First-principles data

Mo(cyclo-CCHCHCHCH)(CH2CHCH2)(CO)2* → Mo(CH2CHCH2)(CO)2* + cyclo-CCHCHCHCH* on Mo(111) by harmonic transition-state theory on RPBE//rev-vdW-DF2 (remark: the saddle has no imaginary mode on a rigid slab; the barrier may be far too high, as the path may not begin at the reactant's lowest pose) => log10 of the forward rate constant in s⁻¹ (200 °C) 6.7, log10 of the forward rate constant in s⁻¹ (300 °C) 7.8, log10 of the forward rate constant in s⁻¹ (400 °C) 8.6, log10 of the backward rate constant in s⁻¹ (300 °C, per site at unit coverages) 0.3
reaction Ru(cymene)(chd)* + O* → Ru(cymene)* + cyclo[CH(O)CH2CH2CHCHCH]* on Ru(10-15), chd: 1,3-cyclohexadiene, cymene: p-cymene by harmonic transition-state theory on r²SCAN+rVV10//rev-vdW-DF2 (remark: the same calculation in rev-vdW-DF2 missed its lab check on barriers; the barrier may be far too high, as the path may not begin at the reactant's lowest pose) => log10 of the forward rate constant in s⁻¹ (200 °C, per site at unit coverages) -19.8, log10 of the forward rate constant in s⁻¹ (300 °C, per site at unit coverages) -14.0, log10 of the forward rate constant in s⁻¹ (400 °C, per site at unit coverages) -9.9, log10 of the backward rate constant in s⁻¹ (300 °C, per site at unit coverages) -8.2
CHC(O)O* → CO2* + CH* on Ir(111) by harmonic transition-state theory on RPBE//rev-vdW-DF2 => log10 of the forward rate constant in s⁻¹ (200 °C) 7.1, log10 of the forward rate constant in s⁻¹ (300 °C) 8.3, log10 of the forward rate constant in s⁻¹ (400 °C) 9.1, log10 of the backward rate constant in s⁻¹ (300 °C, per site at unit coverages) -3.8
*SiCl2F → *SiClF + *Cl on CoSi2(111) (Si-terminated) by harmonic transition-state theory on RPBE//rev-vdW-DF2 => log10 of the forward rate constant in s⁻¹ (200 °C) 8.7, log10 of the forward rate constant in s⁻¹ (300 °C) 9.4, log10 of the forward rate constant in s⁻¹ (400 °C) 9.9, log10 of the backward rate constant in s⁻¹ (300 °C, per site at unit coverages) 11.0
elementary step CH3* + * → CH2* + H* on tetragonal MoSi2(112) with Si termination by harmonic transition-state theory on RPBE//rev-vdW-DF2 (remark: the surface itself rearranges) => log10 of the forward rate constant in s⁻¹ (200 °C) -4.8, log10 of the forward rate constant in s⁻¹ (300 °C) -1.8, log10 of the forward rate constant in s⁻¹ (400 °C) 0.3, log10 of the backward rate constant in s⁻¹ (300 °C, per site at unit coverages) 3.6
SiI2N(CH3)2(a) → N(CH3)2(a) + SiI2(a) at the Si-terminated NbSi2(10-12) surface by harmonic transition-state theory on r²SCAN+rVV10//rev-vdW-DF2 (remark: the same calculation in rev-vdW-DF2 missed its lab check on barriers) => log10 of the forward rate constant in s⁻¹ (200 °C) 7.5, log10 of the forward rate constant in s⁻¹ (300 °C) 8.5, log10 of the forward rate constant in s⁻¹ (400 °C) 9.2
surface dissociation step SiHI3* + * → SiHI2* + I* on Ni/Si-terminated NiSi(111) by harmonic transition-state theory on rev-vdW-DF2 (remark: this method missed its lab check on barriers; the saddle is mainly another motion than the bond's breaking; further bonds break past the saddle) => log10 of the forward rate constant in s⁻¹ (200 °C) 11.8, log10 of the forward rate constant in s⁻¹ (300 °C) 11.9, log10 of the forward rate constant in s⁻¹ (400 °C) 12.0, log10 of the backward rate constant in s⁻¹ (300 °C, per site at unit coverages) -2.1, log10 of the reaction probability per collision from the gas (300 °C) 0.0
CH2C(a) → CH2(a) + C(a), TiN(100), N/Ti termination by harmonic transition-state theory on r²SCAN+rVV10//rev-vdW-DF2 (remark: the same calculation in rev-vdW-DF2 missed its lab check on barriers; the surface itself rearranges; only an estimate, as no saddle converged) => log10 of the forward rate constant in s⁻¹ (200 °C) -5.0, log10 of the forward rate constant in s⁻¹ (300 °C) -1.6, log10 of the forward rate constant in s⁻¹ (400 °C) 0.8, log10 of the backward rate constant in s⁻¹ (300 °C, per site at unit coverages) 13.1
reaction P2* → 2 P* on Al-terminated RuAl(100) by harmonic transition-state theory on r²SCAN+rVV10//rev-vdW-DF2 (remark: the same calculation in rev-vdW-DF2 missed its lab check on barriers) => log10 of the forward rate constant in s⁻¹ (200 °C) 13.0, log10 of the forward rate constant in s⁻¹ (300 °C) 13.1, log10 of the forward rate constant in s⁻¹ (400 °C) 13.0, log10 of the backward rate constant in s⁻¹ (300 °C, per site at unit coverages) 1.5
surface dissociation step HfHCl* + * → HfH* + Cl* on Hf/N-terminated HfN(100) by harmonic transition-state theory on optB88-vdW//rev-vdW-DF2 (remark: the same calculation in rev-vdW-DF2 missed its lab check on barriers; the program warned about an electronic state) => log10 of the forward rate constant in s⁻¹ (200 °C) 1.3, log10 of the forward rate constant in s⁻¹ (300 °C) 3.3, log10 of the forward rate constant in s⁻¹ (400 °C) 4.7, log10 of the backward rate constant in s⁻¹ (300 °C, per site at unit coverages) 10.4
CHCHC(ads) → CHC(ads) + CH(ads) on I-covered Rh(111), initial I coverage 4.0 atoms nm⁻², 1.01 nm² cell by harmonic transition-state theory on RPBE//rev-vdW-DF2 => log10 of the forward rate constant in s⁻¹ (200 °C) 1.0, log10 of the forward rate constant in s⁻¹ (300 °C) 3.1, log10 of the forward rate constant in s⁻¹ (400 °C) 4.7, log10 of the backward rate constant in s⁻¹ (300 °C, per site at unit coverages) 5.1
Sc(CH3CH(CH2)CH3)Cl2* + H* → ScCl2* + CH3CH(CH3)CH3* on the Al/Sc-terminated Al3Sc(111) surface by harmonic transition-state theory on r²SCAN+rVV10//rev-vdW-DF2 (remark: the same calculation in rev-vdW-DF2 missed its lab check on barriers; the saddle is only one stage's, and another may be higher; DFT didn't follow the whole path) => log10 of the forward rate constant in s⁻¹ (200 °C, per site at unit coverages) 4.5, log10 of the forward rate constant in s⁻¹ (300 °C, per site at unit coverages) 6.0, log10 of the forward rate constant in s⁻¹ (400 °C, per site at unit coverages) 7.0, log10 of the backward rate constant in s⁻¹ (300 °C, per site at unit coverages) 6.4
the reaction SiCl2N(CH3)2* → SiClN(CH3)2* + Cl* on Si-terminated TaSi2(10-12) by harmonic transition-state theory on r²SCAN+rVV10//rev-vdW-DF2 (remark: the same calculation in rev-vdW-DF2 missed its lab check on barriers; the barrier may be far too high, as the path may not begin at the reactant's lowest pose) => log10 of the forward rate constant in s⁻¹ (200 °C) 5.2, log10 of the forward rate constant in s⁻¹ (300 °C) 6.6, log10 of the forward rate constant in s⁻¹ (400 °C) 7.6, log10 of the backward rate constant in s⁻¹ (300 °C, per site at unit coverages) 4.5
CH3C(CH)CH3* -> CH3C(C)CH3* + H* on γ-TiAl(110) with Al termination by harmonic transition-state theory on rev-vdW-DF2 (remark: this method missed its lab check on barriers) => log10 of the forward rate constant in s⁻¹ (200 °C) 10.8, log10 of the forward rate constant in s⁻¹ (300 °C) 11.3, log10 of the forward rate constant in s⁻¹ (400 °C) 11.7, log10 of the backward rate constant in s⁻¹ (300 °C, per site at unit coverages) 5.8
decomposition of adsorbed Al(CH2CHCH2)(CH3)2 to adsorbed Al(CH2CHCH2)(CH3) and adsorbed CH3 on Al/Co-terminated CoAl(110) by harmonic transition-state theory on rev-vdW-DF2 (remark: this method missed its lab check on barriers; a bond is so stretched that an adsorbate may be little more than its pieces; the path may not begin at the reactant's pose) => log10 of the forward rate constant in s⁻¹ (200 °C) 8.1, log10 of the forward rate constant in s⁻¹ (300 °C) 8.8, log10 of the forward rate constant in s⁻¹ (400 °C) 9.2
*AlH2F → *AlHF + *H on Al3Ti(110) (Al-terminated) by harmonic transition-state theory on rev-vdW-DF2 (remark: this method missed its lab check on barriers) => log10 of the forward rate constant in s⁻¹ (200 °C) 9.7, log10 of the forward rate constant in s⁻¹ (300 °C) 10.4, log10 of the forward rate constant in s⁻¹ (400 °C) 10.9, log10 of the backward rate constant in s⁻¹ (300 °C, per site at unit coverages) 10.3, log10 of the reaction probability per collision from the gas (300 °C) 0.0